Calculated properties

## hexagonal Ti4Au3TlC2 in #187
r2SCAN+rVV10 results
mean atomic volume: 15.1 A^3/atom

## trigonal Bi11CmGe12Te36 in #150
r2SCAN+rVV10 results
mean atomic volume: 34.1 A^3/atom